Q: What does PBEsol give for B2 PdCu (+3% biaxial strain in the (110) plane, other dimensions held)?
A: The average Fermi velocity is 3.690 10⁵ m/s, the directionally averaged bare plasma frequency is 5.669 eV, the bulk resistivity × MFP, directional mean is 9.241 10⁻¹⁶ Ω m², the strain energy is 27.84 meV/atom and the mean in-plane stress σ<sub>∥</sub> (positive = tensile) is 10.48 GPa.

Q: What does BLYP give for NbC in P6<sub>3</sub>/mmc, no. 194 (remark: doubtful)?
A: The average Fermi velocity is 4.016 10⁵ m/s.

Task: estimate the revPBE result for hcp Re in P6<sub>3</sub>/mmc, no. 194 (-1.2% biaxial strain in the (0001) plane) (remark: doubtful).
Answer: average Fermi velocity 5.572 10⁵ m/s

Task: estimate the r2SCAN result for B2 IrAl in Pm-3m, no. 221 (-1.5% biaxial strain in the (001) plane, other dimensions held) (remark: doubtful).
Answer: average Fermi velocity 3.979 10⁵ m/s

Task: estimate the r2SCAN result for alpha-Mg (remark: doubtful).
Answer: average Fermi velocity 9.232 10⁵ m/s

Q: What does LDA give for Pd<sub>2</sub>CuAu in P3m1, no. 156 (on the lattice of Pd2CuIn)?
A: The average Fermi velocity is 3.693 10⁵ m/s.

Task: estimate the LDA result for RuCu<sub>2</sub>Al in F-43m, no. 216.
Answer: average Fermi velocity 5.192 10⁵ m/s

Q: What does LDA give for L12 TiPd<sub>3</sub> (-0.8% uniaxial strain along [001])?
A: The average Fermi velocity is 2.611 10⁵ m/s, the strain energy is 0.543 meV/atom and the uniaxial stress (tension positive) is -1.580 GPa.

Task: estimate the PBEsol result for α-Ti in P63/mmc (-2.4% biaxial strain in the (0001) plane, other dimensions held) (remark: doubtful).
Answer: average Fermi velocity 2.629 10⁵ m/s and strain energy 17.32 meV/atom

Task: estimate the PBEsol result for CrB-type BaPb (remark: doubtful).
Answer: average Fermi velocity 3.689 10⁵ m/s

Q: What does PBE give for TaGa3 in I4/mmm (remark: doubtful)?
A: The average Fermi velocity is 3.716 10⁵ m/s.

Q: What does PBEsol give for L12 LuAl<sub>3</sub> in Pm-3m, no. 221 (remark: doubtful)?
A: The average Fermi velocity is 7.850 10⁵ m/s.